First-principles data

1. AgAuCl₄ (silver tetrachloroaurate) (C2/m, No. 12): r²SCAN+D3(BJ) (remark: doubtful) mean electron mass 2.07 m_e
2. Ag2Pt2Ga (Immm): PET-MAD-S 1.6 (machine-learned potential) bulk modulus 117 GPa
3. Pb3SeTe2 (P-3m1): DFT-r2SCAN density 8.015 g/cm³, mean distance to the nearest neighbour 3.186 Å, lattice constant a 4.536 Å, lattice constant c 11.11 Å, mean distance from the Pb site to its 6 nearest neighbours 3.209 Å
4. MoWNbSe₆ (P3m1, No. 156): rVV10 elastic constant C33 53.02 GPa, elastic constant C44 13.91 GPa, Poisson's ratio (Hill average) 0.254